titanium(IV) oxide-II (Pbcn, orthorhombic), interstitial O by r2SCAN with HSE06 band edges -> (2+/0) defect level above the top of the valence band 1.21 eV, (2+/0) defect level below the bottom of the conduction band 2.98 eV, (0/2-) defect level above the top of the valence band 2.35 eV, (0/2-) defect level below the bottom of the conduction band 1.85 eV
beta-zirconium nitride bromide, interstitial Zr by r2SCAN+rVV10 with HSE06 band edges (remark: further charges may be stable) -> ZPL (e⁻ capture at q = +4) 1.48 eV, E_rel (e⁻ capture at q = +4) 0.28 eV, mean phonon energy Eph for capture of an electron by the +4 charge state 27 meV, lower-bound estimate of the Huang–Rhys parameter S for electron trapping in charge state +4 10.2, classical electron capture barrier for charge state +4 1.31 eV, vertical emission energy for radiative electron capture by the +4 state 1.20 eV
Bi2Sr2O5(101) slab (P21/m, monoclinic), outermost layer Bi, subsurface O (out of SrO), 2 O, Bi, Sr (out of SrO), Sr and 2 O by r2SCAN meta-GGA -> surface energy per unit area 0.43 J/m²
In2AgSbTe2 (Cmc21, orthorhombic), F substituting for Te, growth conditions most conducive to defect formation by r2SCAN+rVV10 with HSE06 band edges -> E_f(q = +1, EF = E_VBM) 1.64 eV, E_f(q = 0, EF = E_VBM) 1.28 eV, E_f(q = -1, EF = E_VBM) 1.35 eV, E_f(q = -2, EF = E_VBM) 2.12 eV, E_f(q = -3, EF = E_VBM) 3.07 eV
kesterite CZGeS, Cu monovacancy, 2c site (0, 0.5, 0.25), most favorable growth conditions for this defect by r2SCAN with HSE06 band edges -> E_f(q = 0, EF = E_VBM) 0.85 eV, E_f(q = -1, EF = E_VBM) 0.93 eV
BiAgCa2S4 (Fmm2, orthorhombic), Tb substituting for Ca, growth conditions most conducive to defect formation by r2SCAN with HSE06 band edges -> formation energy with the Fermi level at midgap 0.16 eV
Al3InP4 (P-43m, cubic), In monovacancy by r2SCAN with HSE06 band edges (remark: further charges may be stable) -> emission bandwidth at 300 K for electron capture by a center of charge +3 0.27 eV
Ga4SbAs3 (P-43m, cubic), Si substituting for Ga, growth conditions most conducive to defect formation by r2SCAN+rVV10 with HSE06 band edges -> E_f(q = +1, EF = E_VBM) 0.11 eV, E_f(q = 0, EF = E_VBM) 0.94 eV
K4SnO4 (P-1), O vacancy, site 2i at 0.03 0.8 0.88 by r2SCAN with HSE06 band edges (remark: further charges may be stable) -> emission linewidth at 300 K for hole capture by the 0 charge state 0.54 eV
RbMgCO3F(10-10) slab (P-62m, hexagonal), outermost layer O, subsurface Rb by r2SCAN meta-GGA -> surface relaxation Δz of the outer O atoms (relative to the slab center, outward positive) -0.10 Å
ScBiTe3 (R3m, rhombohedral) by r2SCAN+rVV10 -> energy cost of exfoliation per unit area (ΔE_exf) 22.6 meV/Å², layer exfoliation energy (ΔE_exf) 71 meV per atom, ΔV_vac across the monolayer 1.19 eV, monolayer thickness t (top to bottom atomic plane) 7.18 Å
disilicon dinitride oxide (Cmc21, orthorhombic), oxygen–silicon divacancy by HSE06 hybrid DFT (remark: the host may rearrange around v_O–v_Si(+2); a lower state of v_O–v_Si(+2) may be missing) -> metastable (2+/+) defect level above the top of the valence band 2.49 eV, metastable (2+/+) defect level below the bottom of the conduction band 4.11 eV
β-trisilicon tetranitride (P63/m, hexagonal), Ge substituting for Si next to Mg substituting for Si by PBE0 -> binding energy of the complex ((Ge_Si–Mg_Si)^{×} formed from Ge_Si^{×} + Mg_Si^{×}, positive = bound) 0.12 eV, binding energy of the complex ((Ge_Si–Mg_Si)′ formed from Ge_Si^{×} + Mg_Si′, positive = bound) 0.00 eV
wurtzite gallium mononitride, Cd substituting for Ga next to the Li interstitial by HSE06 hybrid DFT -> binding energy of the complex (Fermi energy at the valence band edge, positive = bound) 0.16 eV, binding energy of the complex (Fermi energy at mid-gap, positive = bound) 0.61 eV, binding energy of the complex (Fermi energy at the conduction band edge, positive = bound) 0.61 eV, binding energy of the complex (neutral defects, positive = bound) 3.34 eV
SrAl12O19 (P63/mmc), neutral Al vacancy, site 12k at 0.17 0.34 0.11, Al-rich by r2SCAN meta-GGA -> ΔEf 11.49 eV
Ge1.5Si0.5ON2 (Cmc21, orthorhombic), random solid solution by HSE06 hybrid DFT -> bandgap calculated with spin–orbit coupling (SOC) 4.88 eV
alpha-iron tetraphosphide(131) slab, outermost layer 7 P, subsurface 5 P, from the bulk band edges by HSE06 hybrid DFT -> ionization potential 5.81 eV
strontium nitride fluoride (Fd-3m, cubic), F monovacancy by r2SCAN with HSE06 band edges -> ZPL (e⁻ capture at q = +1) 1.46 eV, E_rel (e⁻ capture at q = +1) 0.53 eV, mean phonon energy Eph for capture of an electron by the +1 charge state 38 meV, lower-bound estimate of the Huang–Rhys parameter S for electron trapping in charge state +1 14.0, classical electron capture barrier for charge state +1 0.41 eV, vertical emission energy for radiative electron capture by the +1 state 0.93 eV
Cd4Te3Se (Pmm2, orthorhombic), Se monovacancy by HSE06 hybrid DFT (remark: further charges may be stable) -> (2+/0) defect level above the top of the valence band 0.92 eV, (2+/0) defect level below the bottom of the conduction band 0.47 eV
cubic zinc telluride, Li substituting for Zn, growth conditions most conducive to defect formation by r2SCAN+rVV10 with HSE06 band edges -> formation energy with the Fermi level at midgap -0.18 eV
GaSr2BaO4F (I4/mcm, tetragonal), self-trapped hole (STH) by r2SCAN meta-GGA -> self-trapping energy 0.75 eV, level position above the VBM 2.00 eV, lattice distortion energy 1.25 eV
silver(II) trifluoromethanesulfonate(010) slab (P-1, triclinic), outermost layer O, subsurface F by r2SCAN+rVV10 -> surface relaxation Δz of the outer O atoms (relative to the slab center, outward positive) -0.04 Å
γ-TeO2 (P212121), interstitial Te by r2SCAN with HSE06 band edges -> emission bandwidth at 300 K for electron capture by a center of charge +1 0.59 eV
Nb2Ir2GaSb (I-42d), Se on Sb's site, in the growth that favours it most by r2SCAN with HSE06 band edges (remark: further charges may be stable) -> E_f(q = +1, EF = E_VBM) 0.60 eV, E_f(q = 0, EF = E_VBM) 1.57 eV